First-principles data

| Formula | Symmetry | Case | Theory | Remark | Formation energy [eV] |
|---|---|---|---|---|---|
| Ba6PdAu2Ag | R3 | Pd_{i}^0, vs. pure elements, 30 atoms/cell | DFT (r2SCAN) | - | -0.84 |
| BaYF5 | P4/mmm | V_{Ba}^0, vs. pure elements, 28 atoms/cell | WC | doubtful: it includes the strain energy of another functional's geometry | 13.83 |
| Ir2Rh3 | P-1 | V_{Rh}^0 (site 3 of 3), supercell size: 30 atoms, chemical potential limit: Rh-rich | PET-OMat-S (machine-learned potential) | - | 1.79 |
| La3Y5S8 | R-3m | V_{La}^0, vs. pure elements, 32 atoms/cell | DFT-PBEsol | - | 2.05 |
| Li2In2SiS6 | Cc | neutral S vacancy (site 6 of 6), 44-atom cell, from the pure elements | DFT (r2SCAN) | - | 2.47 |
| Ti3Cu4Ge2 | P31m | neutral Cu-on-Ti antisite, 27-atom cell, from the pure elements | hybrid DFT (HSE06) | doubtful: it includes the strain energy of another functional's geometry | 1.76 |
| Ba2IrMnO6 | Fm-3m | V_{Ir}^0, vs. pure elements, 40 atoms/cell | DFT (r2SCAN) | doubtful | 3.30 |
| Ca8AuBi5 | I-4 | neutral Ca-on-Bi antisite (site 2 of 2), 28-atom cell, from the pure elements | hybrid DFT (HSE06) | doubtful: it includes the strain energy of another functional's geometry | 3.62 |